Within PBE0-D3(BJ)//ωB97X-D3(BJ), dissociative ionization of gaseous Mo(NH2)3 by electron impact to give Mo(NH2)2 + NH2⁺ + 2 e⁻ (remark: not checked against measurements) is found to have a thermochemical onset at 0 K of 14.62 eV.
Within DFT (r2SCAN), a Zn atom (neighbours O at 1.92 and 1.94 Å; H at 1.53 Å; nearest metal Zn at 2.87 Å; 1.53 Å from the defect) at an O vacancy holding one H (charge -1; as H on metal; the missing O was bonded to 2 In and 1 Zn; nearest metals In at 1.4 Å, In at 2.4 Å, Zn at 2.6 Å, Ga at 3.1 Å and In at 3.7 Å) in low-density amorphous InGaZnO4 (4.75 g/cm³) (remark: not checked against measurements; a learned potential made the glass; metals trap two of the electrons, and in HSE06 such forms are almost never as stable as charge +1; without the cell's charged background, about 0.2 eV higher per unit of positive charge; with the core hole its sign may differ) is found to have an initial-state Zn 1s core-level shift (CLS) from the mean Zn binding energy in the defect-free film of -0.18 eV and a ΔE_B(Zn 1s, initial state) with respect to the same site in the defect-free cell of -0.25 eV.
The reaction [C4H7O]* + Hf(NEtMe)4 → NEtMe* + [C4H7O]Hf(NEtMe)3* (Hf(NEtMe)4 = tetrakis(ethylmethylamido)hafnium) at a full inhibitor layer of butanal (bound by butanal → C4H7O* + ½ H2; 3.8 per nm²) on bare Ru(0001) (1.57 nm² cell) was studied in rev-vdW-DF2//r2SCAN+rVV10 (remark: not checked against measurements; a product has no bond to the surface, and might desorb), where its energy change of reaction from isolated reactants to adsorbed products equals 0.14 eV.
Within DFT (r2SCAN), the H_i-H_i complex in HfZrO4 (Pc, no. 7) (polar orthorhombic phase, Hf and Zr in alternate (001) planes, charge -2, atom: Zr with 2 H at 1.91 to 1.96 Å and 7 O at 2.09 to 2.75 Å, 1.9 Å from the defect) is found to have a ground-state partial charge on zirconium from Bader analysis of 2.51 e and a Δq_Bader(Zr) relative to the pristine bulk of -0.16 e.